Computed values

* interstitial hydrogen near the interfaces of Si3N4 with the two polar faces of Al0.25Ga0.75N, 1.7 Å into the amorphous Si3N4 from interface 1, the metal face, (0001), of Al0.25Ga0.75N against Si3N4, bonded to 1 N at charge +1, bonded to 1 Ga at charge -1: HISS (remark: one site in one model; a metastable level in HSE06; the H stays a proton, with its electrons on the stack's own atoms; the same calculation in HSE06 missed its lab check) defect transition level (0/-1) above EV of Al0.25Ga0.75N 3.07 eV